Simulation summary

DFT-r2SCAN run on ScRu, (110)-oriented film, about 9 Å thick finished: density of states within about 0.2 eV of the Fermi level = 0.807 states/eV per atom
DFT-PBEsol run on AuCuSn2 (space group P-3m1) finished: density of states within about 0.4 eV of the Fermi level = 0.344 states/eV per atom
DFT-PBE run on Rb2WCl6 (space group No. 225), neutral tungsten vacancy (V_W), 36-atom cell, from the pure elements finished: formation energy = 2.3 eV
DFT-PBE run on trigonal Se (space group No. 152) finished: calculated widest gap near the Fermi level = 1.093 eV, calculated gap between filled and empty levels = 1.093 eV; vs experiment: band gap = 1.79 eV (hexagonal, polycrystal, 298 K, indirect, from fit to absorption edge, photovoltaic absorption edge)
DFT-PBE run on WGeSi (space group No. 107) (remark: doubtful: it includes the strain energy of another functional's geometry) finished: formation energy = -0.1 eV/atom
PBE+D3(BJ) run on WSSe (space group No. 160), two-dimensional structure, 3 layers (remark: doubtful) finished: electron affinity = 3.3 eV
DFT-PBEsol run on CoNi3Si8 (space group Pmmm), neutral Ni vacancy (site 2 of 2), 24-atom cell finished: density of states within about 0.4 eV of the Fermi level = 0.262 states/eV per atom
HSE06@PBE run on Mg3SSeTe(11-20) (space group No. 156), 4.2 Å film finished: calculated smallest direct gap = 3.901 eV
HSE06@PBE run on antifluorite Li2Te(111), 11.3 Å film finished: calculated smallest direct gap = 3.762 eV
MACE-MPA-0 (machine-learned potential) run on Pd4Al3Ge (space group No. 146), substitutional antimony impurity at the germanium site (Sb_Ge), 1 in 4 finished: substitution energy = 0.5 eV
DFT-PBEsol run on GeSiC(11-20) (space group No. 156), 9.9 Å film finished: surface energy = 1.0 J/m2
SCAN run on Ca3Hf3Sn2C2 (space group P-4m2) (remark: doubtful: the average over energy may be far from the value at the Fermi level itself, and can even change the other way) finished: density of states within about 0.4 eV of the Fermi level = 0.461 states/eV per atom
DFT-PBEsol run on Sn3Ge3N8 (space group R-3m), neutral Sn-on-Ge antisite, 28-atom cell finished: mean outward shift of the defect site's first shell of neighbours = 0.099 Å, largest shift of a host atom = 0.114 Å
MACE-MPA-0 (machine-learned potential) run on TiHfCN (space group No. 160), neutral nitrogen vacancy (V_N), 28-atom cell, from the pure elements finished: formation energy = 3.2 eV
DFT (LDA) run on BN (space group No. 187), two-dimensional structure, 3 layers finished: cleavage energy = 0.2 J/m2
rev-vdW-DF2 run on t-BaSnF4, neutral fluorine vacancy (V_F) (next to 4 Ba), 24-atom cell, from the pure elements finished: formation energy = 5.9 eV
DFT (LDA) run on Fe3Pt, (111)-oriented film, about 11 Å thick, with Mn for the outermost Fe finished: net magnetic moment = 1.9 μB/atom
DFT-PBE run on PtCu2Al2 (space group C2/m), (001) surface, 8.9 Å film finished: calculated band gap = 0.0 eV
DFT-PBEsol run on BiRu2AsO6 (space group No. 146) finished: lattice constant a = 5.624 Å, lattice constant c = 12.64 Å
HSEsol run on diamond cubic Si(001), 9.6 Å film, hydrogen-capped finished: calculated smallest direct gap = 1.939 eV; vs experiment: bulk Si (Fd-3m): smallest direct gap = 3.5 eV (approximate value)
r2SCAN+D3(BJ) run on WMoSe3Te (space group No. 156), substitutional indium impurity at the molybdenum site (In_Mo) (next to 6 Se), 25% In finished: lattice constant a = 3.393 Å, lattice constant c = 26.75 Å, mean distance from the doped site to its 6 nearest neighbours = 2.701 Å, change in volume per atom = 2.561 %
rVV10 run on InGaSe2 (space group Cm), sheet, 1 layer (remark: doubtful) finished: ionization energy = 5.4 eV
PET-MAD-S 1.6+D3(BJ) (machine-learned potential) run on Cd3Br2Cl4 (space group No. 2) finished: bulk modulus = 22 GPa
PET-OMAD-S (machine-learned potential) run on GeBi2Sb2Te7 (space group No. 156), neutral germanium-on-bismuth antisite (Ge_Bi) (site 1 of 2), 36-atom cell, from the pure elements (remark: doubtful: it includes the strain energy of another functional's geometry) finished: formation energy = 0.7 eV